First-principles data

At the rev-vdW-DF2 level, the reaction Ru(tmm)(CO)3* → Ru(tmm)(CO)2* + CO* on Ru(0001) (tmm: trimethylenemethane) (remark: this method missed its lab check; the saddle is mainly another motion than the bond's breaking) shows an activation barrier relative to the adsorbed reactant of 0.26 eV and an ETS − E(gas-phase reactant) of -3.14 eV.